{"compound": "LaCr2C2", "space_group": "I4/mmm", "method": "r2SCAN", "average Bader volume per La atom [Å3]": 20.3, "average Bader volume per Cr atom [Å3]": 9.4, "average Bader volume per C atom [Å3]": 13.5}
{"compound": "orthorhombic ordered KTe0.5Se0.5", "space_group": "Pnma", "method": "r2SCAN+rVV10", "average Bader volume per K atom [Å3]": 22.7, "average Bader volume per Te atom [Å3]": 50.9, "average Bader volume per Se atom [Å3]": 38.8}